Calculated properties

Formula; Symmetry; Case; Theory; Remark; Result; lab value
L12 LaPb3 (111) surface; -; -; PBE; -; surface formation energy 0.46 J m⁻²; -
bcc thorium (100) surface; -; -; r2SCAN; -; surface formation energy 1.15 J m⁻²; -
Ca(OH)I; Pnma; -; r2SCAN+rVV10; -; magnetization M 0.00 μB per atom; -
GaAs doped to 10^19.3 cm⁻³ with zinc, grown at 600 °C in 10^−1 bar of hydrogen with the anion chemical potential a fraction 0.2 of the way from the anion-poor to the anion-rich limit, and subsequently annealed at 400 °C; -; -; our DFT code (r2SCAN); in holes, at the solubility limit; log₁₀(doping limit/cm⁻³) 19.85; -
rhombohedral PbB2TeO6; R-3; -; r2SCAN+rVV10; -; "hole effective mass in the heaviest direction 1.11 mₑ; energy separation between the highest and second-highest valence bands at the VBM k-point 2.50 eV; minimum energy separation to the next conduction band for states near the CBM 0.69 eV; closest approach in energy of the top valence band to the next lower band around the VBM 2.33 eV"; -
cubic LiY2Os; Fm-3m; -; r2SCAN+rVV10; -; mean atomic volume 20.6 A^3/atom; -
doped Si layer (d = 20 nm, N_P = 4×10²⁰ cm⁻³) on a substrate with N_B = 1×10¹⁸ cm⁻³ after t = 0.0015 s at T = 1155 °C; -; -; r2SCAN solubility by mass action in a pair-diffusion simulation; -; active dopant conc. (surface) 24.7 10¹⁹ cm⁻³; -
tetragonal TiCo2Ni (111) surface; P4/mmm; -; learned potential, on a structure that it relaxed and DFT didn't; -; "H adsorption energy from a machine-learned potential (structure relaxed with the same potential) -0.77 eV; N adsorption energy from a machine-learned potential (structure relaxed with the same potential) -0.74 eV; ΔE_ads(H*) − ΔE_ads(N*) (MLFF energies, MLFF-optimised structures) -0.03 eV"; -
B-doped Ge (10^18.5 cm⁻³) grown at 900 °C; -; -; our DFT code (r2SCAN); -; "log10 hole carrier concentration (cm-3) 18.56; acceptor ionization energy 0.00697 eV; log10 concentration at the solubility limit (at./cm³) 18.97"; -
tetragonal La2TiN2S2; I4/mmm; without spin polarization; r2SCAN; -; calculated band gap 0.68 eV; -
Be-doped GaAs (10^19.65 cm⁻³) grown at 850 °C with an anion share of 0.5; -; -; HSE (33% exact exchange) defect energies in mass action; in holes, at the solubility limit; log₁₀(doping limit/cm⁻³) 20.03; -
hexagonal Rh6Sn5B2; P-62m; -; r2SCAN; -; E_f -0.47 eV per atom; -
C point defect in the GaN host; -; -; VASP (PBE+U); -; "trap energy ET − EV 0.8810 eV; peak temperature in the DLTS spectrum 402 K; photoluminescence energy 2.05 eV; coefficient of radiative electron capture 0.485 10⁻¹³ cm³/s"; -
orthorhombic metaarsenious acid; Iba2; -; r2SCAN; -; mean atomic volume 12.6 A^3/atom; -
Tl-doped SnS (10^18.75 cm⁻³) grown at 400 °C with an anion share of 1; -; -; VASP (PBEsol with hybrid band edges); in holes, at the solubility limit; log₁₀(doping limit/cm⁻³) 20.21; -
Li2EuS2; P-3m1; -; r2SCAN; the magnetic order is undecided; "site magnetic moment (max.) 6.83 μ_B; magnetic polarization J 0.83 T; ferromagnetic stabilization energy relative to the lowest competing magnetic order 0.0 meV per magnetic atom"; -
Ga2Al2SeS5; P2/m; (001) surface; r2SCAN+rVV10; -; "ionisation potential from a semi-local functional 7.49 eV; EA (semi-local DFT) 5.62 eV"; -
SiC: 4H-SiC with 2 Cl and 1 H added, in charge state +2, structure 2cd010; -; -; r2SCAN; -; energy change from the start -2.30 eV; -
cubic yttrium sulfofluoride; P213; -; r2SCAN+D4; -; "theoretical density 4.14 g/cm³; formation energy with respect to competing phases 41 meV per atom"; YSF (hexagonal β, P63/mmc): density 3.93 g/cm³ (293 K, directly measured, not X-ray, direct density measurement)
rhombohedral Sr9Ti8GeO27; R-3; -; r2SCAN; -; "theoretical density 5.23 g/cm³; formation energy with respect to competing phases 2 meV per atom; crystal binding energy relative to isolated atoms 6.33 eV per atom"; -
4-fold vacancy in polar HfO2 (Δμ(O) = −4.15 eV); -; -; VASP (PBEsol, Makov-Payne); Fermi level 2 eV below the conduction edge; defect formation energy (DFE) 1.57 eV; -
3R-copper aluminum dioxide (01-12) surface; -; -; r2SCAN+rVV10; -; surface formation energy 1.31 J m⁻²; -
hexagonal CsAs4O6I; P6/mmm; -; DD-RSH-CAM with spin-orbit coupling; -; calculated DD-RSH-CAM minimum direct gap minus fundamental gap 0.64 eV; -
Si: silicon with 1 As, 1 F and 2 H added, and 2 Si removed, structure 94bae4; -; -; our DFT code (PBEsol); -; energy change from the start -1.46 eV; -